Calculated properties

Crystal, Space group, Case, experiment, Method, Formation energy [eV per atom]
Mn3Al5, I4/mmm, -, -, r2SCAN, -0.26
orthorhombic NbScO4, "Cmmm, #65", -, -, r2SCAN, -3.30
cubic TiLa3O, "Pm-3m, #221", -, -, r²SCAN+rVV10, -1.12
Ruddlesden–Popper Sr3Ti2O7, I4/mmm, -, -, PBE0, -3.24
orthorhombic NiScB2, "Pnma, #62", -, -, r2SCAN, -0.70
orthorhombic Lu2BaO4, "Pnma, #62", -, -, r²SCAN0, -3.61
NaFeO2, P41212, -, Na2Fe2O4 (phase not stated): formation enthalpy -1330.5 kJ/mol (298 K), r²SCAN+U, -1.79
CdSnSb2, I-42d, -, -, r2SCAN, -0.09
trigonal AlInN2, "P3m1, #156", -, -, HSE06, -0.59
clinopyroxene MgGeO3, "C2/c, #15", -, MgGeO3 (phase not stated): formation enthalpy -1208.3 kJ/mol (298 K), r²SCAN+U, -2.44
monoclinic CuSmS2, "P2_1/c, #14", -, -, r²SCAN+rVV10, -1.64
CsAgCl4, C2/c, -, -, r²SCAN+rVV10, -1.16
tetragonal VCr2O6, "P4_2/mnm, #136", -, -, r2SCAN, -2.36
rhombohedral AlZnSbTe, "R3m, #160", -, -, r²SCAN+rVV10, -0.38
Ba2ZnSi3, Fmmm, -, -, r2SCAN, -0.50
TaRh2, Pnma, no spin, -, r2SCAN, -0.62
monoclinic AgPtCa2, "P2_1/m, #11", -, -, r2SCAN, -0.68
rhombohedral Cd2TeS, "R3m, #160", -, -, r²SCAN+rVV10, -0.60
orthorhombic CoMnB2, "Pmc2_1, #26", -, -, r2SCAN, -0.31
rhombohedral Mg2P2Se6, "R-3, #148", -, -, r²SCAN+rVV10, -0.73
cubic Cu3Gd3Sb4, "I-43d, #220", -, -, r2SCAN, -0.82
γ-ZrH, "P4_2/mmc, #131", -, -, r2SCAN, -0.49
orthorhombic Ni5ZrO10B2, "Pnma, #62", -, -, r²SCAN+U, -2.07
hexagonal LuTlO3, "P6_3cm, #185", -, -, HSE06, -2.10
rhombohedral InGeS3, "R-3, #148", -, -, r²SCAN+rVV10, -0.57
rhombohedral Al2Ca3O6, "R3, #146", -, Al2Ca3O6 (Pa-3): formation enthalpy -861 kcal/mol (298 K), r2SCAN, -3.25
rhombohedral Ga2Sm2Te, "R-3m, #166", -, -, rev-vdW-DF2, -1.05
monoclinic SnPd3Mg, "C2/c, #15", -, -, r2SCAN, -0.61
orthorhombic TaAgO3, "Cmcm, #63", -, -, HSE06, -2.09
SeF4, P212121, -, -, r²SCAN+D4, -1.82
orthorhombic Fe3B2, "Cmmm, #65", -, -, r2SCAN, -0.23
thiospinel Co2CuS4, -, -, -, r2SCAN, -0.52